| Crystal | Space group | Case | Theory | Average nearest-neighbor outward relaxation at the defect site [Å] | Maximum atomic displacement in the host lattice [Å] |
|---|---|---|---|---|---|
| Mn2CuAs2O8 | P-1 | neutral O monovacancy (site 2 of 4), calculated in a cell of 26 atoms | r2SCAN | -0.087 | 0.321 |